Task: estimate the HSE12s result for Vac_Ta (q = 0) (next to 1 Ta and 7 W) in Ta3W13 [Amm2] (32-atom cell).
Answer: electronic density of states near the Fermi level (within about 0.4 eV) 0.411 states/eV per atom

Q: What does BEEF-vdW give for Ti6Ga2C [P-62m]?
A: The electronic density of states near the Fermi level (within about 0.4 eV) is 0.925 states/eV per atom.